monoclinic SiGe5N8 (Pm, #6) by PBEsol+D3 (remark: doubtful: it includes the strain energy of another functional's geometry) => alloy formation enthalpy from the P63/m parent compounds Si3N4 and Ge3N4 11.17 meV/atom